Simulation summary

single Ar atom inserted into amorphous MoN, in one cell, at the most stable site, with nearby atoms N 2.45, N 2.64, Mo 2.68, N 2.71, Mo 2.72, N 2.79, Mo 3.03, Mo 3.08, Mo 3.14, Mo 3.35, Mo 3.37, Mo 3.42 Å away, without zero-point energy
functional: RPBE on rescaled r2SCAN geometries
remark: not checked against measurements; a site's energy may be too low, if the glass itself settled; a most stable site has a host atom moved to another place, and a lower one may have been missed; a learned potential made the glass
ΔE_sol,min per atom (Ar gas reference): 4.51 eV

InSb (space group F-43m) doped with 9.0×10²⁰ cm⁻³ Sn occupying 6.25% of the In sublattice, periodically repeated neutral impurity, at the pure host's r2SCAN+rVV10 lattice constants, SOC not included
functional: TASK on r2SCAN geometries
remark: not checked against measurements
dopant scattering strength for electrons 0.72 eV from the band edge at scattering vector 0.96 Å⁻¹, as rms matrix element times cell volume: 110 eV Å³

hydroxylated monoclinic HfO2(-111), with 2.3 terminal OH and 2.3 bridging OH per nm², band of the Al-C stretch of CH3 bonded to Al (mixed with the skeletal bend at Al bonded to two C and two O; rock of CH3 bonded to Al; one mode per cell) at the reacting site after the step O-H* + AlMe3 → O-AlMe2* + CH4, 1.3 nm² cell
functional: r2SCAN+rVV10
remark: the product may have lower forms
average length of the bonds undergoing the stretching vibration: 1.953 Å
Cartesian spring constant between the bonded atoms along the internuclear axis: 12.3 eV/Å²
share of the assigned vibration in the band: 36 %

2H-stacked MoS2 (P63/mmc) in which oxygen substitutes for 2.08% of the sulfur atoms (impurity density 7.7×10²⁰ cm⁻³), neutral dopants periodically arranged in the layered bulk, cell fixed to the undoped r2SCAN+rVV10 one, spin-orbit interaction omitted
functional: r2SCAN on r2SCAN+rVV10 geometries
remark: not checked against measurements
free carriers per dopant in the host bands: 0.00

Zn-on-Si substitutional defect near the amorphous SiO2/amorphous InGaZnO4 heterointerface, 2.1 Å from interface 2 in a-SiO2, coordinated by 4 O
functional: DFT (r2SCAN)
remark: one site in one model; a metastable level in HSE06; includes a wider rearrangement of the stack; involves a charge at which the stack's own anions bond to each other; not converged with the cell's size; the same calculation in HSE06 missed its lab check
(0/-1) charge transition level above the VBM of amorphous InGaZnO4: 0.81 eV

Nb2O5 glass, one Kr atom, at one cell's bottleneck, in a ring of 5 Nb and 5 O atoms, centred 1.97 Å from the nearest atom of the undisturbed glass, closest contact Kr to O 2.53 Å, at the transition state
functional: r2SCAN+rVV10
remark: a learned potential made the glass; bonds of the glass change; one of the path's saddles is unconfirmed, so the barrier may be too low
highest harmonic normal-mode frequency of the gas species with the glass network fixed: 230 1/cm
2nd highest harmonic frequency of the guest (host atoms fixed): 180 1/cm

Ti diffusion along the Σ13 (431)[-111] symmetric tilt grain boundary in bcc Mo
functional: DFT (r2SCAN)
remark: this method missed its lab check
ΔE_sub of Ti relative to the most stable Ti state there: 0.00 eV
energy of the Ti_Mo–v_Mo pair above the most favourable Ti configuration there: 1.67 eV
excess energy of interstitial or interstitialcy Ti over the most favorable Ti state there: 2.26 eV

the reaction Si3H8* → SiH3SiHSiH3* + H* on Ru/Si-terminated CsCl-type RuSi(110) precovered with 14.4 Si per nm², 0.97 nm² cell
functional: RPBE//rev-vdW-DF2
remark: not checked against measurements; the surface itself rearranges
reaction energy for separately adsorbed reactants and products: -0.53 eV

zinc-blende BN, Ir replacing B
functional: hybrid DFT (HSE06)
ZPL position for electron capture by a center of charge +1: 3.04 eV
d_FC (electron capture, initial charge state +1): 0.47 eV
mean phonon energy E_ph for capture of an electron by the +1 charge state: 132 meV
lower bound on the Huang–Rhys factor S for electron capture in charge state +1: 3.5
classical barrier height E_b for radiationless electron capture at defect charge +1: 3.53 eV
luminescence peak if a centre of charge +1 captures an electron radiatively: 2.57 eV

amorphous In-Ga-Zn oxide (In:Ga:Zn = 3:1:1), Zn atom (bonded to 4 O; to 5 O without the defect; 2.27 Å from the defect) at an O vacancy (charge +2; the missing O was bonded to 2 In, 1 Ga and 1 Zn; nearest metals Zn at 2.3 Å, In at 2.5 Å, In at 2.7 Å, Ga at 2.9 Å and In at 3.1 Å)
functional: HSE06 on r2SCAN geometries
remark: such values missed their lab check; a learned potential made the glass
⁶⁷Zn quadrupolar coupling constant C_Q: 18.9 MHz

monoclinic HfO2(010) between Mo(110) electrodes, Hf atom (bonded to 6 O at 2.10 to 2.29 Å and 1 N at 2.20 Å; bonded to the added N; 2.9 Å into the monoclinic HfO2(010) from the electrode's outer plane) at N on O's site (1.4 Å outside the electrode's outer plane) in a stack
functional: PBEsol ΔSCF on r2SCAN geometries
remark: atoms' shifts narrowly missed their lab check; one small model of the interface; without the defect, a final state screened by an electron from the metal, up to 1 eV under the poorly screened one; a final state screened by an electron from the metal, up to 1 eV under the poorly screened one; the frozen core made Hf's shifts 21% too large in test molecules
change in the same atom's Hf 4f binding energy on introducing the defect: -0.23 eV
Hf 4f initial-state shift referenced to the same atom without the defect: -0.18 eV
final-state component of the Hf 4f CLS vs. the same atom in the defect-free cell: -0.05 eV

wurtzite GaN (space group P63mc), Al on Ga's site next to interstitial N, charge +1, Cs symmetry, local vibrational mode: the highest of 6, mainly a stretch of N-N
functional: DFT (r2SCAN)
harmonic vibrational frequency: 1504 1/cm
harmonic LVM frequency (defect nitrogen as ¹⁵N instead of ¹⁴N): 1478 1/cm
harmonic LVM frequency (¹⁵N instead of ¹⁴N on one atom 1.27 Å away from the defect nitrogen): 1479 1/cm